Y3Mg2Al (P4/mmm) / SCAN (remark: doubtful: it includes the strain energy of another functional's geometry) / formation energy: -0.25 eV/atom
half-Heusler TiCoAs (F-43m, #216), pressurized to 12 GPa / LDA / calculated smallest direct gap: 2.290 eV
Ti6O (P-31m, #162), (11-20) in-plane biaxial strain of +2%, no out-of-plane cell relaxation / r2SCAN / density of states within about 0.2 eV of the Fermi level: 0.754 states/eV per atom / energy relative to the unstrained cell: 12.24 meV/atom / mean in-plane stress, positive in tension: 6.052 GPa
ordered MgS0.25Te0.5Se0.25 (Pm, #6) / r2SCAN (remark: doubtful) / hole mass (harmonic mean over directions): 0.484 m_e
barium pyroarsenate (Imma, #74) / PBEsol (remark: without LO-TO splitting) / highest zone-center phonon frequency: 770 cm-1
ordered HgS0.75Te0.25 (Amm2, #38) / PET-MAD-S 1.6 (machine-learned potential) / volume: 28.4 Å³/atom
Y3SbSe2 (Immm) / PBEsol (remark: without LO-TO splitting) / highest zone-center phonon frequency: 225 cm-1
GeSi2 (I4_1/amd, #141), under uniaxial strain of +2% in the [100] direction, other dimensions fixed / HSE06 / calculated smallest direct gap: 0.977 eV
NaLaSSe (R3m) / r2SCANh / volume: 27.0 Å³/atom
BeCdSe2 (Pna2_1, #33) / PBEsol / mean electronic relative permittivity: 6.899 / long-wavelength refractive index (mean over directions): 2.627
Y2Si3 (Imm2, #44) / r2SCAN-L / formation energy: -0.62 eV/atom
NbTa2Mo (F-43m), on the lattice of NbW2Mo / BLYP / calculated band gap: 0.00 eV
MgScPtAg (F-43m, #216) / AM05 / density of states within about 0.2 eV of the Fermi level: 0.584 states/eV per atom / mean Fermi velocity: 6.063 10⁵ m/s
SrCuIrGe2 (I-4m2, #119) / HSE06 / volume: 19.0 Å³/atom
ScInAl2N4 (P2/m) / PBEsol / static dielectric constant: 32.4
MoMnAl (I4mm, #107) / HSE06 / bulk modulus: 212 GPa
Nb2AlC (R-3m, #166), under biaxial strain of +1.5% in the (0001) plane / PET-MAD-S 1.6 (machine-learned potential) / lowest optical phonon at the zone centre (negative if imaginary): 171.7 cm⁻¹
ordered In0.6Al0.4As0.8Sb0.2 (R3m, #160), at the lattice parameters of Ga3Al2As4Sb / TM / calculated band gap: 0.00 eV
NbZn2Al (P4/mmm) / OFR2 / density of states within about 0.2 eV of the Fermi level: 0.227 states/eV per atom / mean Fermi velocity: 6.752 10⁵ m/s
Mn4HgSTe4 (R3m), on the lattice of Mg4HgSTe4 / HSE06 / mean distance to the nearest neighbour: 2.696 Å / mean distance from the Mn site to its 4 nearest neighbours: 2.728 Å
AlBAs2 (P-4m2, #115), ε_[001] = +1.6%, uniaxial / LDA / energy relative to the unstrained cell: 2.174 meV/atom / uniaxial stress, positive in tension: 2.596 GPa
Nb3Co2Cu (P-3m1) / PBEsol / density of states within about 0.2 eV of the Fermi level: 0.835 states/eV per atom
ordered InP0.2Sb0.8 (R3m, #160) / PBEsol / density of states within about 0.2 eV of the Fermi level: 0.047 states/eV per atom / shear modulus (Hill average): 21.38 GPa / Young's modulus (Hill average): 55.50 GPa / elastic constant C11: 77.54 GPa / elastic constant C12: 31.74 GPa / elastic constant C13: 27.11 GPa
TaVB4 (P6/mmm, #191) / r2SCAN / phonon-limited resistivity at 300 K: 10.9 μΩ cm
TiAlC2 (P4/mmm, #123) / PBEsol / resistivity times mean free path, ρλ (mean over directions): 7.790 10⁻¹⁶ Ω m² / resistivity times mean free path, ρλ (in the basal plane): 8.268 10⁻¹⁶ Ω m² / resistivity times mean free path, ρλ (along c): 6.982 10⁻¹⁶ Ω m² / Poisson's ratio (Hill average): 0.289 / longitudinal speed of sound in a polycrystal: 9.467 km/s / transverse speed of sound in a polycrystal: 5.158 km/s
TaMo7 (P4/mmm, #123) / EAM (force field) / volume: 15.8 Å³/atom
CaPb2SnTe4 (P2/m) / HSE06 / calculated band gap: 0.89 eV
MgHg2Te3 (Cmc2_1, #36) / PBEsol / lowest optical phonon at the zone centre (negative if imaginary): 20.13 cm⁻¹
MoIrGe (Imma) / HSE06 / density of states within about 0.2 eV of the Fermi level: 0.421 states/eV per atom
RhCuAl6 (P4/mmm, #123) / MACE-MPA-0 (machine-learned potential) / bulk modulus: 117 GPa
ScPdCoIn (F-43m, #216) / WC / calculated band gap: 0.00 eV
InMnGaF6 (P312, #149) / PET-OMat-S (machine-learned potential) / shear modulus (Hill average): 11.92 GPa / Young's modulus (Hill average): 31.86 GPa / elastic constant C11: 69.54 GPa / elastic constant C12: 40.78 GPa / elastic constant C13: 19.88 GPa / elastic constant C33: 31.02 GPa